| crystal | symmetry | case | functional | remark | result |
|---|---|---|---|---|---|
| SnCdNa2 | P63/mmc, No. 194 | n-type carriers | r2SCAN + SOC | The undoped crystal's own electrons and holes change the coefficient by 10 μV/K or more up to 10²⁰ per cm³ at 300 K, up to 10²⁰ at 600 K and up to 10²⁰ at 900 K, and the second set's often at heavier doping and lower temperature too. Those values, of which some even have their sign reversed, hang on the overlap, and on giving electrons and holes the same relaxation time. r2SCAN can close a real gap. HSE06 gives these bands no gap | Seebeck coefficient at 300 K and a carrier concentration of 1e+18 cm⁻³ -4 μV K⁻¹; Seebeck coefficient at 300 K and a carrier concentration of 1e+19 cm⁻³ -5 μV K⁻¹; Seebeck coefficient at 300 K and a carrier concentration of 1e+20 cm⁻³ -9 μV K⁻¹; Seebeck coefficient at 300 K and a carrier concentration of 1e+21 cm⁻³ -36 μV K⁻¹ |
| NdOBr | P4/nmm, No. 129 | n-type carriers | r2SCAN + SOC | - | Seebeck coefficient at 300 K and a carrier concentration of 1e+18 cm⁻³ -673 μV K⁻¹; Seebeck coefficient at 300 K and a carrier concentration of 1e+19 cm⁻³ -475 μV K⁻¹; Seebeck coefficient at 300 K and a carrier concentration of 1e+20 cm⁻³ -283 μV K⁻¹; Seebeck coefficient at 300 K and a carrier concentration of 1e+21 cm⁻³ -110 μV K⁻¹ |
| InF3 | R-3c, No. 167 | n-type carriers | HSE06 + SOC | - | Seebeck coefficient at 300 K and a carrier concentration of 1e+18 cm⁻³ -403 μV K⁻¹; Seebeck coefficient at 300 K and a carrier concentration of 1e+19 cm⁻³ -212 μV K⁻¹; Seebeck coefficient at 300 K and a carrier concentration of 1e+20 cm⁻³ -68 μV K⁻¹ |
| SnBS3 | P21/c, No. 14 | n-type carriers | HSE06 + SOC | - | Seebeck coefficient at 300 K and a carrier concentration of 1e+18 cm⁻³ -491 μV K⁻¹; Seebeck coefficient at 300 K and a carrier concentration of 1e+19 cm⁻³ -296 μV K⁻¹; Seebeck coefficient at 300 K and a carrier concentration of 1e+20 cm⁻³ -123 μV K⁻¹; Seebeck coefficient at 300 K and a carrier concentration of 1e+21 cm⁻³ -40 μV K⁻¹ |
| tetragonal Al2S3 | - | valence-band holes | HSE06 + SOC | - | Seebeck coefficient at 300 K and a carrier concentration of 1e+18 cm⁻³ 631 μV K⁻¹; Seebeck coefficient at 300 K and a carrier concentration of 1e+19 cm⁻³ 433 μV K⁻¹; Seebeck coefficient at 300 K and a carrier concentration of 1e+20 cm⁻³ 235 μV K⁻¹; Seebeck coefficient at 300 K and a carrier concentration of 1e+21 cm⁻³ 44 μV K⁻¹ |
| SiO2 | Cc, No. 9 | valence-band holes | HSE06 + SOC | - | Seebeck coefficient at 300 K and a carrier concentration of 1e+18 cm⁻³ 732 μV K⁻¹; Seebeck coefficient at 300 K and a carrier concentration of 1e+19 cm⁻³ 534 μV K⁻¹; Seebeck coefficient at 300 K and a carrier concentration of 1e+20 cm⁻³ 338 μV K⁻¹; Seebeck coefficient at 300 K and a carrier concentration of 1e+21 cm⁻³ 151 μV K⁻¹ |
| CaLaAgF6 | P3 | electrons | r2SCAN + SOC | - | Seebeck coefficient at 300 K and a carrier concentration of 1e+18 cm⁻³ -453 μV K⁻¹; Seebeck coefficient at 300 K and a carrier concentration of 1e+19 cm⁻³ -259 μV K⁻¹; Seebeck coefficient at 300 K and a carrier concentration of 1e+20 cm⁻³ -96 μV K⁻¹; Seebeck coefficient at 300 K and a carrier concentration of 1e+21 cm⁻³ -23 μV K⁻¹ |
| AgK2P | Cmcm, No. 63 | n-type carriers | HSE06 + SOC | - | Seebeck coefficient at 300 K and a carrier concentration of 1e+18 cm⁻³ -401 μV K⁻¹; Seebeck coefficient at 300 K and a carrier concentration of 1e+19 cm⁻³ -210 μV K⁻¹; Seebeck coefficient at 300 K and a carrier concentration of 1e+20 cm⁻³ -67 μV K⁻¹ |
| La4N2Se3 | C2/c, No. 15 | valence-band holes | r2SCAN + SOC | - | Seebeck coefficient at 300 K and a carrier concentration of 1e+18 cm⁻³ 678 μV K⁻¹; Seebeck coefficient at 300 K and a carrier concentration of 1e+19 cm⁻³ 480 μV K⁻¹; Seebeck coefficient at 300 K and a carrier concentration of 1e+20 cm⁻³ 283 μV K⁻¹; Seebeck coefficient at 300 K and a carrier concentration of 1e+21 cm⁻³ 98 μV K⁻¹ |
| AlScF6 | Fm-3m, No. 225 | n-type carriers | HSE06 + SOC | The electrons are so heavy that they may hop rather than move in bands, which the calculation assumes | Seebeck coefficient at 300 K and a carrier concentration of 1e+18 cm⁻³ -871 μV K⁻¹; Seebeck coefficient at 300 K and a carrier concentration of 1e+19 cm⁻³ -673 μV K⁻¹; Seebeck coefficient at 300 K and a carrier concentration of 1e+20 cm⁻³ -474 μV K⁻¹; Seebeck coefficient at 300 K and a carrier concentration of 1e+21 cm⁻³ -276 μV K⁻¹ |
| MgTa2O6 | P321 | holes | HSE06 + SOC | - | Seebeck coefficient at 300 K and a carrier concentration of 1e+18 cm⁻³ 770 μV K⁻¹; Seebeck coefficient at 300 K and a carrier concentration of 1e+19 cm⁻³ 572 μV K⁻¹; Seebeck coefficient at 300 K and a carrier concentration of 1e+20 cm⁻³ 377 μV K⁻¹; Seebeck coefficient at 300 K and a carrier concentration of 1e+21 cm⁻³ 192 μV K⁻¹ |
| Rb3BAs2 | C2/c, No. 15 | n-type carriers | r2SCAN + SOC | - | Seebeck coefficient at 300 K and a carrier concentration of 1e+18 cm⁻³ -474 μV K⁻¹; Seebeck coefficient at 300 K and a carrier concentration of 1e+19 cm⁻³ -287 μV K⁻¹; Seebeck coefficient at 300 K and a carrier concentration of 1e+20 cm⁻³ -145 μV K⁻¹; Seebeck coefficient at 300 K and a carrier concentration of 1e+21 cm⁻³ -43 μV K⁻¹ |
| rhombohedral Al4C3 | R-3m | electrons | HSE06 + SOC | - | Seebeck coefficient at 300 K and a carrier concentration of 1e+18 cm⁻³ -496 μV K⁻¹; Seebeck coefficient at 300 K and a carrier concentration of 1e+19 cm⁻³ -303 μV K⁻¹; Seebeck coefficient at 300 K and a carrier concentration of 1e+20 cm⁻³ -145 μV K⁻¹; Seebeck coefficient at 300 K and a carrier concentration of 1e+21 cm⁻³ -35 μV K⁻¹ |
| PdMg2O4 | Cmmm, No. 65 | valence-band holes | r2SCAN + SOC | - | Seebeck coefficient at 300 K and a carrier concentration of 1e+18 cm⁻³ 584 μV K⁻¹; Seebeck coefficient at 300 K and a carrier concentration of 1e+19 cm⁻³ 387 μV K⁻¹; Seebeck coefficient at 300 K and a carrier concentration of 1e+20 cm⁻³ 198 μV K⁻¹; Seebeck coefficient at 300 K and a carrier concentration of 1e+21 cm⁻³ 63 μV K⁻¹ |
| Sr3Ge2B6O16 | P-1, No. 2 | n-type carriers | r2SCAN + SOC | - | Seebeck coefficient at 300 K and a carrier concentration of 1e+18 cm⁻³ -432 μV K⁻¹; Seebeck coefficient at 300 K and a carrier concentration of 1e+19 cm⁻³ -239 μV K⁻¹; Seebeck coefficient at 300 K and a carrier concentration of 1e+20 cm⁻³ -84 μV K⁻¹; Seebeck coefficient at 300 K and a carrier concentration of 1e+21 cm⁻³ -18 μV K⁻¹ |
| Sr6TeSe5 | C2/m | electrons | r2SCAN + SOC | - | Seebeck coefficient at 300 K and a carrier concentration of 1e+18 cm⁻³ -490 μV K⁻¹; Seebeck coefficient at 300 K and a carrier concentration of 1e+19 cm⁻³ -295 μV K⁻¹; Seebeck coefficient at 300 K and a carrier concentration of 1e+20 cm⁻³ -121 μV K⁻¹; Seebeck coefficient at 300 K and a carrier concentration of 1e+21 cm⁻³ -27 μV K⁻¹ |
| Ca2ScSbO6 | P21/c | electrons | HSE06 + SOC | - | Seebeck coefficient at 300 K and a carrier concentration of 1e+18 cm⁻³ -469 μV K⁻¹; Seebeck coefficient at 300 K and a carrier concentration of 1e+19 cm⁻³ -277 μV K⁻¹; Seebeck coefficient at 300 K and a carrier concentration of 1e+20 cm⁻³ -132 μV K⁻¹; Seebeck coefficient at 300 K and a carrier concentration of 1e+21 cm⁻³ -50 μV K⁻¹ |
| La3WO9B | P63, No. 173 | n-type carriers | HSE06 + SOC | - | Seebeck coefficient at 300 K and a carrier concentration of 1e+18 cm⁻³ -668 μV K⁻¹; Seebeck coefficient at 300 K and a carrier concentration of 1e+19 cm⁻³ -469 μV K⁻¹; Seebeck coefficient at 300 K and a carrier concentration of 1e+20 cm⁻³ -272 μV K⁻¹; Seebeck coefficient at 300 K and a carrier concentration of 1e+21 cm⁻³ -87 μV K⁻¹ |
| AlBiS3 | P21/c, No. 14 | valence-band holes | r2SCAN + SOC | - | Seebeck coefficient at 300 K and a carrier concentration of 1e+18 cm⁻³ 572 μV K⁻¹; Seebeck coefficient at 300 K and a carrier concentration of 1e+19 cm⁻³ 378 μV K⁻¹; Seebeck coefficient at 300 K and a carrier concentration of 1e+20 cm⁻³ 214 μV K⁻¹; Seebeck coefficient at 300 K and a carrier concentration of 1e+21 cm⁻³ 96 μV K⁻¹ |
| Si3C | P-4m2, No. 115 | n-type carriers | r2SCAN + SOC | The undoped crystal's own electrons and holes change the coefficient by 10 μV/K or more up to 10²⁰ per cm³ at 300 K, up to 10²⁰ at 600 K and up to 10²¹ at 900 K, and the second set's often at heavier doping and lower temperature too. Those values, of which some even have their sign reversed, hang on the overlap, and on giving electrons and holes the same relaxation time. r2SCAN can close a real gap. HSE06 gives these bands no gap | Seebeck coefficient at 300 K and a carrier concentration of 1e+18 cm⁻³ 12 μV K⁻¹; Seebeck coefficient at 300 K and a carrier concentration of 1e+19 cm⁻³ 11 μV K⁻¹; Seebeck coefficient at 300 K and a carrier concentration of 1e+20 cm⁻³ 2 μV K⁻¹; Seebeck coefficient at 300 K and a carrier concentration of 1e+21 cm⁻³ -21 μV K⁻¹ |
| AlGaMgTeSe3 | P1, No. 1 | valence-band holes | HSE06 + SOC | - | Seebeck coefficient at 300 K and a carrier concentration of 1e+18 cm⁻³ 571 μV K⁻¹; Seebeck coefficient at 300 K and a carrier concentration of 1e+19 cm⁻³ 377 μV K⁻¹; Seebeck coefficient at 300 K and a carrier concentration of 1e+20 cm⁻³ 210 μV K⁻¹; Seebeck coefficient at 300 K and a carrier concentration of 1e+21 cm⁻³ 87 μV K⁻¹ |
| Sc3YO6 | P21/m, No. 11 | valence-band holes | HSE06 + SOC | - | Seebeck coefficient at 300 K and a carrier concentration of 1e+18 cm⁻³ 560 μV K⁻¹; Seebeck coefficient at 300 K and a carrier concentration of 1e+19 cm⁻³ 363 μV K⁻¹; Seebeck coefficient at 300 K and a carrier concentration of 1e+20 cm⁻³ 176 μV K⁻¹; Seebeck coefficient at 300 K and a carrier concentration of 1e+21 cm⁻³ 39 μV K⁻¹ |
| CuGaSnSe4 | I-4 | holes | HSE06 + SOC | - | Seebeck coefficient at 300 K and a carrier concentration of 1e+18 cm⁻³ 513 μV K⁻¹; Seebeck coefficient at 300 K and a carrier concentration of 1e+19 cm⁻³ 318 μV K⁻¹; Seebeck coefficient at 300 K and a carrier concentration of 1e+20 cm⁻³ 152 μV K⁻¹; Seebeck coefficient at 300 K and a carrier concentration of 1e+21 cm⁻³ 58 μV K⁻¹ |
| Ta2BaO6 | P-31m, No. 162 | valence-band holes | HSE06 + SOC | - | Seebeck coefficient at 300 K and a carrier concentration of 1e+18 cm⁻³ 507 μV K⁻¹; Seebeck coefficient at 300 K and a carrier concentration of 1e+19 cm⁻³ 312 μV K⁻¹; Seebeck coefficient at 300 K and a carrier concentration of 1e+20 cm⁻³ 137 μV K⁻¹; Seebeck coefficient at 300 K and a carrier concentration of 1e+21 cm⁻³ 72 μV K⁻¹ |
| N2H8NaGaF6 | Fm-3m, No. 225 | valence-band holes | HSE06 + SOC | The holes are so heavy that they may hop rather than move in bands, which the calculation assumes | Seebeck coefficient at 300 K and a carrier concentration of 1e+18 cm⁻³ 839 μV K⁻¹; Seebeck coefficient at 300 K and a carrier concentration of 1e+19 cm⁻³ 641 μV K⁻¹; Seebeck coefficient at 300 K and a carrier concentration of 1e+20 cm⁻³ 443 μV K⁻¹; Seebeck coefficient at 300 K and a carrier concentration of 1e+21 cm⁻³ 245 μV K⁻¹ |
| KLiSO4 | P31c | electrons | HSE06 + SOC | - | Seebeck coefficient at 300 K and a carrier concentration of 1e+18 cm⁻³ -427 μV K⁻¹; Seebeck coefficient at 300 K and a carrier concentration of 1e+19 cm⁻³ -234 μV K⁻¹; Seebeck coefficient at 300 K and a carrier concentration of 1e+20 cm⁻³ -81 μV K⁻¹ |
| ErB2C2 | P4/mbm, No. 127 | n-type carriers | r2SCAN + SOC | The undoped crystal's own electrons and holes change the coefficient by 10 μV/K or more up to 10²⁰ per cm³ at 300 K, up to 10²¹ at 600 K and up to 10²¹ at 900 K, and the second set's often at heavier doping and lower temperature too. Those values hang on the overlap, and on giving electrons and holes the same relaxation time. r2SCAN can close a real gap. In the DFT code and without spin-orbit coupling, HSE06 gives these bands no gap | Seebeck coefficient at 300 K and a carrier concentration of 1e+18 cm⁻³ -6 μV K⁻¹; Seebeck coefficient at 300 K and a carrier concentration of 1e+19 cm⁻³ -6 μV K⁻¹; Seebeck coefficient at 300 K and a carrier concentration of 1e+20 cm⁻³ -6 μV K⁻¹; Seebeck coefficient at 300 K and a carrier concentration of 1e+21 cm⁻³ -4 μV K⁻¹ |
| LaTe2 | Pma2, No. 28 | n-type carriers | HSE06 + SOC | - | Seebeck coefficient at 300 K and a carrier concentration of 1e+18 cm⁻³ 130 μV K⁻¹; Seebeck coefficient at 300 K and a carrier concentration of 1e+19 cm⁻³ 114 μV K⁻¹; Seebeck coefficient at 300 K and a carrier concentration of 1e+20 cm⁻³ -84 μV K⁻¹; Seebeck coefficient at 300 K and a carrier concentration of 1e+21 cm⁻³ -40 μV K⁻¹ |
| TaLiO3 | P-1, No. 2 | n-type carriers | HSE06 + SOC | - | Seebeck coefficient at 300 K and a carrier concentration of 1e+18 cm⁻³ -779 μV K⁻¹; Seebeck coefficient at 300 K and a carrier concentration of 1e+19 cm⁻³ -580 μV K⁻¹; Seebeck coefficient at 300 K and a carrier concentration of 1e+20 cm⁻³ -383 μV K⁻¹; Seebeck coefficient at 300 K and a carrier concentration of 1e+21 cm⁻³ -191 μV K⁻¹ |
| RhIn7GeO8 | F-43m, No. 216 | valence-band holes | HSE06 + SOC | - | Seebeck coefficient at 300 K and a carrier concentration of 1e+18 cm⁻³ 841 μV K⁻¹; Seebeck coefficient at 300 K and a carrier concentration of 1e+19 cm⁻³ 643 μV K⁻¹; Seebeck coefficient at 300 K and a carrier concentration of 1e+20 cm⁻³ 444 μV K⁻¹; Seebeck coefficient at 300 K and a carrier concentration of 1e+21 cm⁻³ 246 μV K⁻¹ |
| AlZn2AgTe4 | I-42m, No. 121 | valence-band holes | HSE06 + SOC | - | Seebeck coefficient at 300 K and a carrier concentration of 1e+18 cm⁻³ 447 μV K⁻¹; Seebeck coefficient at 300 K and a carrier concentration of 1e+19 cm⁻³ 261 μV K⁻¹; Seebeck coefficient at 300 K and a carrier concentration of 1e+20 cm⁻³ 108 μV K⁻¹; Seebeck coefficient at 300 K and a carrier concentration of 1e+21 cm⁻³ 33 μV K⁻¹ |
| c-BAs | - | n-type carriers | r2SCAN + SOC | - | Seebeck coefficient at 300 K and a carrier concentration of 1e+18 cm⁻³ -516 μV K⁻¹; Seebeck coefficient at 300 K and a carrier concentration of 1e+19 cm⁻³ -320 μV K⁻¹; Seebeck coefficient at 300 K and a carrier concentration of 1e+20 cm⁻³ -140 μV K⁻¹; Seebeck coefficient at 300 K and a carrier concentration of 1e+21 cm⁻³ -38 μV K⁻¹ |